Ba2IrRh3Sn4 [P-4m2], neutral Rh vacancy defect (VRh) (4-fold site), 30-atom supercell, referenced to the pure elements by MACE-MPA-0 (machine-learned potential) -> energy of formation 0.69 eV
Cu4Pd5 [I4/mmm], (101) facet, film thickness 13.4 Å by HSE03 -> theoretical E_gap 0.00 eV
Nb5Si3 [P6_3/mcm], Cu atom occupying a Si lattice site (CuSi), substitution level 1/12 by r2SCAN -> lattice parameter a 7.540 Å, unit-cell edge length c 5.244 Å, average bond length at the dopant site (11 nearest neighbors) 2.749 Å, change in average atomic volume -0.099 %
Ga4Sb2SnTe [I-42m], Bi atom occupying a Te lattice site (BiTe), substitution level 1/4 by HSE06 -> substitutional energy 1.15 eV
Ag4BaPd2 [I4/mmm] by SevenNet-l3i5 (machine-learned potential) -> G_Hill 25.51 GPa, polycrystalline Young's modulus (Hill) 69.79 GPa, elastic stiffness constant C11 121.5 GPa, elastic stiffness constant C12 93.28 GPa, elastic stiffness constant C13 54.10 GPa, elastic stiffness constant C33 146.8 GPa
Cu3Ge5K2O14 [P-1], Pb atom occupying a Ge lattice site (PbGe) (site 3 of 3), substitution level 1/5 by r²SCAN+rVV10 -> substitutional energy 3.52 eV
AsTe2 [P-3m1], (10-11) facet, film thickness 15.0 Å by PBEsol+D3(BJ) (remark: doubtful) -> electronic density of states near the Fermi level (within about 0.2 eV) 0.491 states/eV per atom
C3CrTa2 [P-3m1], Nb atom occupying a Cr lattice site (NbCr), substitution level 1/8 by PBEsol -> substitutional energy -1.27 eV
BaBi2O4 [R-3m], sheet, 3 layers by PBEsol -> electron affinity χ 2.13 eV
Sr2Pd4GeBi3 [P-4m2] by r2SCAN -> lattice parameter a 4.728 Å, unit-cell edge length c 10.81 Å
Mo11V [Immm] by LDA -> electronic density of states near the Fermi level (within about 0.4 eV) 0.616 states/eV per atom
NNb2Zr [P4/nmm], (101) facet, film thickness 9.4 Å by HSE06 -> theoretical E_gap 0.00 eV